formula  symmetry  case  theory  remark  enthalpy of formation [eV per atom]  measured
Heusler LuCu2In  Fm-3m  -  DFT (PBEsol)  -  -0.32  -
GeBi2Te4  R3m, No. 160  2D sheet, number of layers: 1  LDA+SOC  doubtful: it includes the strain energy of another functional's geometry  -0.02  -
GeBiSbTe4  Cm, No. 8  -  DFT-LDA  doubtful: it includes the strain energy of another functional's geometry  -0.13  -
YScN2  C2/m, No. 12  -  RPBE  doubtful: it includes the strain energy of another functional's geometry  -1.79  -
akimotoite (MgSiO3)  R-3  -  PBE+D3  doubtful: it includes the strain energy of another functional's geometry  -2.80  formation enthalpy -1490 kJ/mol (ilmenite, 298 K)
Ni2Cu5  R-3m, No. 166  -  DFT (PBE)  -  0.01  -
BaZrAl4Si2Ge2  P2/m, No. 10  -  RPBE  doubtful: it includes the strain energy of another functional's geometry  -0.17  -
CoNi2Cu  P4mm, No. 99  -  DFT (PBE)  -  0.05  -
ordered Mo0.5W0.5Te2  C2/m, No. 12  2D sheet, number of layers: 1  rev-vdW-DF2  -  -0.07  -
Bi3SbSe2Te4  Pm, No. 6  2D sheet, number of layers: 1  MACE-MPA-0+D3(BJ) (machine-learned potential)  -  -0.19  -
HfTiVN3  Imm2, No. 44  -  DFT (PBE)  -  -1.47  -
TaWMoS6  Cm  sheet, 1 layer  SevenNet-l3i5 (machine-learned potential)  doubtful: it includes the strain energy of another functional's geometry  -0.91  -
YIn2AlO6  R3, No. 146  -  SevenNet-0 (machine-learned potential)  -  -2.38  -
ruthenium monophosphide (RuP)  Pnma, No. 62  -  PET-MAD-S 1.6 (machine-learned potential)  -  -0.63  -
Li5Mg  P-62m  -  DFT (PBE)  doubtful: it includes the strain energy of another functional's geometry  -0.02  -
NbGe2  P6222  -  PET-MAD-S 1.6 (machine-learned potential)  -  -0.33  formation enthalpy -87.1 kJ/mol (hexagonal, 298 K, derived from disproportionation temperature and thermodynamic data)